Computed values

| formula | space group | case | method | result | observed |
|---|---|---|---|---|---|
| silver tetrachloroaurate | C2/m | under uniaxial strain of +3% in the [001] direction | rev-vdW-DF2 | computed minimum direct energy gap 0.797 eV | - |
| RbTaP2O8 | C2/m | +1.5% uniaxial strain along [001], other dimensions held | DFT-PBEsol | computed minimum direct energy gap 3.528 eV | - |
| Ge₃H₁₂AlN | R3m | - | DFT (LDA) | computed minimum direct energy gap 3.862 eV | - |
| Cs₂AgAuS₂ | P6̄m2 | - | HSE12 | computed minimum direct energy gap 0.647 eV; hole effective mass (harmonic mean over directions) 0.140 m_e | - |
| ZnGaNO | Pca2₁ | - | vdW-DF-cx | computed minimum direct energy gap 1.392 eV | - |
| C₅H₅Br₂N | Pca2₁ | external pressure of 4.5 GPa | DD-RSH-CAM | computed minimum direct energy gap 4.370 eV | - |
| fergusonite yttrium orthoniobate | - | - | PBE0 | computed minimum direct energy gap 6.138 eV | band gap = 4.1 eV |
| Li₂CuCl₃ | I4/mmm | - | HSEsol | computed minimum direct energy gap 4.289 eV; hole effective mass (harmonic mean over directions) 0.835 m_e | - |